DFT results

Calculations on gaseous [HfH4]2 with PBE0-D3(BJ) yield a shortest Hf-H bond in the coordination sphere of the central atom of 1.841 angstrom, a r_max(Hf–H), central atom to ligand of 2.065 angstrom, an IAO atomic charge at the Hf centre of 1.11 e, a QTAIM atomic charge q(Hf) at the central atom of 2.21 e and a separation of the two central atoms of 3.030 angstrom.